## CsRbSb2O6 (space group Fm-3m), Ba_Rb center, 1 in 4
r2SCAN meta-GGA results
unit cell dimension a: 8.200 Å
average bond length at the dopant site (12 nearest neighbors): 2.840 Å
volume change per atom: 1.349 %

## LaBiFe2O6 (space group R3), Ni substituting for Fe (site 2 of 2), 1 in 6
r2SCAN meta-GGA results
unit cell dimension a: 5.570 Å
c lattice constant: 13.50 Å
average bond length at the dopant site (6 nearest neighbors): 2.023 Å
volume change per atom: -1.035 %

## MgY2S4 (space group I4_1/amd), Pb_Y center, 1 in 8
DFT (PBEsol) results
unit cell dimension a: 7.816 Å
c lattice constant: 11.11 Å
average bond length at the dopant site (6 nearest neighbors): 2.796 Å
volume change per atom: 0.709 %

## MnB2 (space group P6/mmm), Ti_Mn center, 1 in 8
DFT (PBE) results
remark: not the ground state
unit cell dimension a: 2.988 Å
c lattice constant: 2.983 Å
average bond length at the dopant site (12 nearest neighbors): 2.302 Å
volume change per atom: 1.897 %

## ordered GaSe0.5S0.5 (space group P-6m2), Si_Ga center (next to 1 Ga and 3 Se), 1 in 16
PBE+D3(BJ) results
unit cell dimension a: 3.703 Å
c lattice constant: 15.53 Å
average bond length at the dopant site (4 nearest neighbors): 2.390 Å
volume change per atom: -0.297 %

## Hf3ZrSSe7 (space group Cm)
PBE+D3(BJ) results
unit cell dimension a: 13.68 Å
lattice parameter b: 3.711 Å
c lattice constant: 12.83 Å
ρ_calc: 6.993 g/cc
mean nearest-neighbour distance: 2.636 Å
lattice angle β of the conventional cell: 118.0 deg

## PtPdSi (space group F-43m)
r2SCAN meta-GGA results
unit cell dimension a: 5.694 Å

## RhCo (space group P-6m2), Ru_Co center, 1 in 18
DFT (PBEsol) results
unit cell dimension a: 2.623 Å
c lattice constant: 4.139 Å
average bond length at the dopant site (12 nearest neighbors): 2.613 Å
volume change per atom: 0.441 %

## InAlO3 (space group R3c)
DFT-LDA results
unit cell dimension a: 5.110 Å
c lattice constant: 13.21 Å
ρ_calc: 6.332 g/cc
mean nearest-neighbour distance: 1.920 Å
shortest nearest-neighbor distance: 1.878 Å

## hexagonal MoSi2, Sn_Mo center, 1 in 9
r2SCAN meta-GGA results
unit cell dimension a: 4.652 Å
c lattice constant: 6.616 Å
average bond length at the dopant site (10 nearest neighbors): 2.745 Å
volume change per atom: 3.808 %

## Ba3ZrHf2O9 (space group P4/mmm), Bi_Hf center, 1 in 4
DFT (PBEsol) results
unit cell dimension a: 4.179 Å
c lattice constant: 12.66 Å
average bond length at the dopant site (6 nearest neighbors): 2.216 Å
volume change per atom: 2.023 %

## Pt3PdSi4 (space group Pm), Fe_Pt center (site 2 of 3), 1 in 12
DFT (PBEsol) results
unit cell dimension a: 5.526 Å
lattice parameter b: 3.538 Å
c lattice constant: 5.963 Å
average bond length at the dopant site (10 nearest neighbors): 2.563 Å
volume change per atom: -1.531 %